Pd₃Re [C2/m, no. 12] was studied in r2SCAN+rVV10, where its width of the photon-energy range with indefinite permittivity equals 0.00 eV, its chroma √(a*² + b*²) equals 2, its color coordinate L* equals 85, its CIE a* equals 0.00, its CIELAB b* equals -2 and its smallest principal plasma frequency ħω_p equals 3.39 eV.

Within r²SCAN, MAB phase manganese aluminum boride is found to have a width of the photon-energy range with indefinite permittivity of 0.00 eV, a chroma √(a*² + b*²) of 3, a color coordinate L* of 73, a CIE a* of 3, a CIELAB b* of 1 and a smallest principal plasma frequency ħω_p of 3.52 eV.

LaNbSi₃ [P6₃/mmc, no. 194] was studied in r²SCAN, where its width of the photon-energy range with indefinite permittivity equals 0.00 eV, its chroma √(a*² + b*²) equals 0.0, its color coordinate L* equals 76, its CIE a* equals 0.00, its CIELAB b* equals 0.0 and its smallest principal plasma frequency ħω_p equals 2.94 eV.

MgSb₂Sn₂ [Cmc2₁, no. 36] was studied in r2SCAN+rVV10, where its width of the photon-energy range with indefinite permittivity equals 0.00 eV, its chroma √(a*² + b*²) equals 2, its color coordinate L* equals 85, its CIE a* equals -1, its CIELAB b* equals -2 and its smallest principal plasma frequency ħω_p equals 1.79 eV.

Ca₃Ge₄Zn₄ [Immm, no. 71] was studied in r²SCAN, where its width of the photon-energy range with indefinite permittivity equals 0.12 eV, its chroma √(a*² + b*²) equals 4, its color coordinate L* equals 79, its CIE a* equals 0.00, its CIELAB b* equals -4 and its smallest principal plasma frequency ħω_p equals 1.33 eV.

HfZnAl2 [P4/mmm] was studied in r2SCAN+rVV10, where its width of the photon-energy range with indefinite permittivity equals 0.00 eV, its chroma √(a*² + b*²) equals 3, its color coordinate L* equals 78, its CIE a* equals -2, its CIELAB b* equals -2 and its smallest principal plasma frequency ħω_p equals 5.79 eV.

Within r²SCAN, C₂HfZr₂ [C2/c, no. 15] is found to have a width of the photon-energy range with indefinite permittivity of 0.00 eV, a chroma √(a*² + b*²) of 9, a color coordinate L* of 72, a CIE a* of 2, a CIELAB b* of 9 and a smallest principal plasma frequency ħω_p of 2.84 eV.

Zr4Os2N [Fd-3m] was studied in r²SCAN, where its width of the photon-energy range with indefinite permittivity equals 0.00 eV, its chroma √(a*² + b*²) equals 5, its color coordinate L* equals 80, its CIE a* equals -2, its CIELAB b* equals 4 and its smallest principal plasma frequency ħω_p equals 1.64 eV.

Within r2SCAN+rVV10, CaAu8Bi3 [R3m] is found to have a width of the photon-energy range with indefinite permittivity of 0.00 eV, a chroma √(a*² + b*²) of 2, a color coordinate L* of 81, a CIE a* of 1, a CIELAB b* of 1 and a smallest principal plasma frequency ħω_p of 2.46 eV.

Fe₂Zn [P3̄m1, no. 164] was studied in r2SCAN+rVV10, where its width of the photon-energy range with indefinite permittivity equals 0.00 eV, its chroma √(a*² + b*²) equals 2, its color coordinate L* equals 77, its CIE a* equals 1, its CIELAB b* equals -2 and its smallest principal plasma frequency ħω_p equals 6.47 eV.

Within r²SCAN, GeHoSi [Cmcm, no. 63] is found to have a width of the photon-energy range with indefinite permittivity of 0.00 eV, a chroma √(a*² + b*²) of 3, a color coordinate L* of 76, a CIE a* of 3, a CIELAB b* of 1 and a smallest principal plasma frequency ħω_p of 2.93 eV.

Within r2SCAN+rVV10, Ge₂NiY [Cmcm, no. 63] is found to have a width of the photon-energy range with indefinite permittivity of 0.00 eV, a chroma √(a*² + b*²) of 1, a color coordinate L* of 75, a CIE a* of 1, a CIELAB b* of 0.0 and a smallest principal plasma frequency ħω_p of 3.64 eV.